Simulation summary

According to r²SCAN+SOC, In4PSb3 [#160] (-3% biaxial strain in the (0001) plane) has a volume of 31.4 Å³ per atom.
At the HSE06 level, GaIn2Cd3Sb3S3 [#8] shows a calculated smallest direct gap of 0.453 eV.
At the HSE06 level, BiNbO4 [I41/amd] (remark: doubtful: two programs disagree under PBEsol) shows a formation energy of -2.10 eV per atom.
According to HLE17, Cd2MgS3 [#164] (-0.5% biaxial strain in the (0001) plane) has a calculated band gap of 1.81 eV.